Simulation summary

hafnium tantalum silicide (HfTa3Si2) in Fmm2
functional: r2SCAN, for its lowest face
surface energy: 2.54 J/m²
Φ: 3.92 eV

zirconium tritelluride in P21/m
functional: r2SCAN+rVV10, for its lowest face
surface energy: 0.20 J/m²
Φ: 5.00 eV

AuBe5-type ZrNi5 in F-43m
functional: r2SCAN, for its lowest face
surface energy: 2.32 J/m²
Φ: 4.75 eV